hcp Ru, substitutional Re (Re_{Ru}); DFT-PBEsol (remark: this method missed its lab check); lowest principal elastic dipole moment (positive sign: defect expands the lattice) 2.4 eV; median of the three elastic dipole tensor eigenvalues (positive when the crystal tends to expand) 2.4 eV; maximum eigenvalue of the elastic dipole tensor Pij (positive = expansive) 2.8 eV
NiAl(110) (clean surface), surface Ni atom (bonded to 6 Al and 4 Ni, and to Si of the adsorbate; 0.2 Å below the adsorbate-free surface's top heavy atom) beside intact adsorbed SiF4, adsorption density 1.08 nm⁻²; r²SCAN ΔSCF on r²SCAN+rVV10 geometries (remark: its lab check passed, but had no case like this; partly dissociated, with a bond stretched by over 18%); EB(Ni 2p3/2) (EF = 0, calibrated to one experimental line) 853.36 eV; nickel 2p3/2 core-electron binding energy shift (ΔCEBE) from the same level in the substrate 0.49 eV; initial-state part of BE(Ni 2p3/2) − BE(substrate Ni 2p3/2) 0.39 eV; final-state contribution to the Ni 2p3/2 core-level shift relative to the substrate peak 0.10 eV
w-GaN:Yb with Yb at 25% of cation sites, relaxed lattice parameters and positions (zero stress), one Ga36Yb12N48 SQS, no configurational averaging; DFT (LDA) (remark: not checked against measurements); lattice parameter a 3.292 Å; c-axis length 5.203 Å
In-Zn-O in the amorphous phase (In:Zn at. ratio 1:1), O atom (bonded to 2 In and 2 Zn; 2.92 Å from the defect) at interstitial H (charge -1; as H on metal; nearest metals Zn at 1.7 Å, In at 1.8 Å, Zn at 2.7 Å, Zn at 2.8 Å and Zn at 2.8 Å); LAK on r²SCAN geometries (remark: such values missed their lab check; a learned potential made the glass; usually not the lowest form at this charge); electric quadrupole coupling constant C_Q of the O-17 nucleus -1.76 MHz